Calculated properties

We ran transition-state theory on optB88-vdW//r2SCAN+rVV10 on the reaction O-H* + Ru(EtCp)2 → O-Ru(EtCp)* + EtCpH (Ru(EtCp)2 = bis(ethylcyclopentadienyl)ruthenium) at a full inhibitor layer of hexamethyldisilazane (bound by SiMe3(NHSiMe3) + H* → SiC3H9* + SiC3H11N; 2.8 per nm²), less one molecule per cell, on non-crystalline SiO$_2$ with 4.1 surface OH groups per square nanometer (10 Pa gas pressure, 1.45 nm² cell) (remark: not checked against measurements; one patch of a glass that a learned potential made; the slab has a lower form; with estimated vibrations) and found that its Arrhenius activation energy for reaction from the adsorbed state (250 °C) is 2.19 eV, its log10 of the rate constant from the adsorbed state in s⁻¹ at 250 °C is -10.0, its log10 of the backward rate constant (s⁻¹) at 250 °C is 5.3, its Arrhenius activation energy for product desorption into the gas phase at 250 °C is 1.19 eV, its log10 of the first-order rate constant for desorption of the gaseous product in s⁻¹ at 250 °C is 6.3 and its log10 γ (γ = reaction probability per collision) at 250 °C is -19.8.
We ran transition-state theory on rev-vdW-DF2//r2SCAN+rVV10 on the reaction O-H* + HfCl4 → O-HfCl3* + HCl at a full inhibitor layer of CF3COOH (bound by CF3COOH + OH* → C2O2F3* + H2O; 4.2 per nm²), less one molecule per cell, on non-crystalline HfO$_2$ with 6.7 surface OH groups per square nanometer (10 Pa gas pressure, 1.19 nm² cell) (remark: not checked against measurements; from a constrained structure, not a true saddle; one patch of a glass that a learned potential made; the products lie above the transition state; with estimated vibrations) and found that its Arrhenius activation energy for reaction from the adsorbed state (250 °C) is 0.64 eV, its log10 of the rate constant from the adsorbed state in s⁻¹ at 250 °C is 7.0 and its log10 γ (γ = reaction probability per collision) at 250 °C is -7.4.